compound; symmetry; theory; magnetization M [μ_B/atom]
RbSbO3; Pm-3m; r2SCANh; 0.0
Be2NBr; Pna2_1; DFT (PBE); 0.0
scandium niobium nickel carbide (Sc2NbNi2C5); I4/mmm; r2SCAN meta-GGA; 0.0
lithium nickel fluoride (Li3NiF5); R3m; r2SCAN+U; 0.0
intermetallic Lu6Ni9Zn14; Fm-3m; r2SCAN meta-GGA; 0.0
thallium mercury tin telluride (Tl2HgSnTe4); I-42m; HSEsol; 0.0
ScMn6Ge4Sb2; P6/mmm; r2SCAN meta-GGA; 0.0
lithium vanadium chloride (LiVCl3); Cmcm; DFT (PBE); 0.0
Be7BP3; R3m; r2SCAN+rVV10; 0.0
CNCl3; Pnma; r2SCAN+D4; 0.0
Hf2ON2; Pnma; r2SCAN+rVV10; 0.0
cesium barium magnesium phosphide (Cs4Ba3Mg10P10); R-3m; LAK; 0.0
KAu3Tl2As2; R-3m; r2SCAN+rVV10; 0.0
YMo2Si2C; P4/mmm; r2SCAN meta-GGA; 0.0
intermetallic ScMg5Au4; Pmn2_1; r2SCAN meta-GGA; 0.0
Rb2O3(ClO4); Amm2; HSE06 hybrid DFT; 0.1